First-principles data

Within DFT-r2SCAN, LiY2MgZrN4 (R3m) is found to have a bulk modulus B of 168 GPa.
Within DFT-r2SCAN, BeCl2In (P-4m2, No. 115) is found to have a bulk modulus B of 14 GPa.
LiNi4O5 (C2/m, No. 12) was studied in r2SCAN+U, where its bulk modulus B equals 182 GPa.
Within DFT-r2SCAN, AlBa4O8Ta (P21/c, No. 14) is found to have a bulk modulus B of 85 GPa.
Within r2SCAN+rVV10, OsSiS (Pmn21) is found to have a bulk modulus B of 191 GPa.
ordered TaGe0.25Si1.75 (P6222, No. 180) was studied in DFT-r2SCAN, where its bulk modulus B equals 192 GPa.
LaTaO4 (lanthanum tantalate) (Pca21, No. 29) was studied in DFT-r2SCAN, where its bulk modulus B equals 142 GPa.
Within DFT-r2SCAN, AcInBiSb (P21/m) is found to have a bulk modulus B of 49 GPa.
Within r2SCAN+rVV10, Li3O12SrTa4 (Im-3, No. 204) is found to have a bulk modulus B of 152 GPa.
Within DFT-r2SCAN, Al2Ga3La2NdO12 (I41/acd, No. 142) is found to have a bulk modulus B of 169 GPa.
Within r2SCAN+U, CuK5O4 (Cc, No. 9) is found to have a bulk modulus B of 24 GPa.
Within DFT-PBEsol, ZnTiN2 (P3m1) is found to have a bulk modulus B of 210 GPa.
GeLi4Pd2Te (P-4m2, No. 115) was studied in r2SCAN+rVV10, where its bulk modulus B equals 66 GPa.
Within DFT-r2SCAN, HfSiV (P4/nmm, No. 129) is found to have a bulk modulus B of 171 GPa.
Within DFT-PBEsol, AsC3Th4 (R-3m, No. 166) is found to have a bulk modulus B of 128 GPa.
Ga4TiO8 (C2/m) was studied in DFT-r2SCAN, where its bulk modulus B equals 172 GPa.